{"formula": "free-standing HfO₂ slab (parent phase: polar orthorhombic Pca21, orientation: (011), cation layers: 5)", "case": "polar c axis, bare surfaces", "xc": "LDA on r2SCAN+rVV10 geometries", "remark": "not checked against measurements; includes the effect of the field from its faces' net charge", "excess energy per surface area (mean of both faces, relative to the crystal) [J/m²]": 1.996, "energy relative to the bulk monoclinic (P21/c) phase [meV per cation]": 974.0}
{"formula": "free-standing ZrO₂ slab (parent phase: polar orthorhombic Pca21, orientation: (011), cation layers: 8)", "case": "polar c axis, coverage of 3 NH₃ per 38 Å² on each face", "xc": "r2SCAN+rVV10", "remark": "not checked against measurements; includes the effect of the field from its faces' net charge; it may have no barrier to the lower form; only metastable", "excess energy per surface area (mean of both faces, relative to the crystal and free NH3 at 0 K) [J/m²]": 0.545, "energy relative to the bulk monoclinic (P21/c) phase and free NH3 at 0 K [meV per cation]": 195.6, "energy above the lowest structure found for this film [meV per cation]": 23}
{"formula": "free-standing wurtzite (P6_3mc) AlN(0001) slab with 6 cation layers", "case": "NH₂⁻/H⁺ adsorbed on the positive/negative polar surface, 4 of each per 2×2 supercell of area 33 Å²", "xc": "PBEsol on r2SCAN+rVV10 geometries", "remark": "not checked against measurements; unsure, as the film's gap is nearly or fully closed in r2SCAN+rVV10; includes the effect of the field from its faces' net charge", "excess energy per surface area (mean of both faces, relative to the crystal and free NH3 at 0 K) [J/m²]": 0.851, "energy relative to the bulk wurtzite (P63mc) phase and free NH3 at 0 K [meV per cation]": 147.4, "energy change from the bare film (per pair of charges put on the faces, taking up NH3, negative if favorable) [eV]": -2.872}
{"formula": "free-standing Al₂O₃(001) (θ parent phase, C2/m, thickness of 6 cation layers)", "case": "hkl for a 11.8 × 2.9 × 5.6 Å cell, adsorbate-free, in-plane cell optimized, areas quoted as cleaved", "xc": "LDA on r2SCAN+rVV10 geometries", "remark": "not checked against measurements; the film left that phase as it relaxed, and what it became depends on the search", "excess energy per surface area (mean of both faces, relative to the crystal) [J/m²]": 1.901, "energy relative to the bulk α (corundum, R-3c) phase [meV per cation]": 465.7, "magnitude of the difference between its faces' vacuum levels [eV]": 0.01}
{"formula": "unsupported (1̄01) nanosheet comprising 4 cationic layers of m-Hf₀.₅Zr₀.₅O₂ (P21/c)", "case": "Hf planes alternating with Zr planes, no capping or adsorbates", "xc": "r2SCAN on r2SCAN+rVV10 geometries", "remark": "not checked against measurements; the film left that phase as it relaxed, and what it became depends on the search", "excess energy per surface area (mean of both faces, relative to the crystal) [J/m²]": 1.436, "energy relative to the bulk monoclinic (P21/c) phase [meV per cation]": 784.8, "magnitude of the difference between its faces' vacuum levels [eV]": 0.00}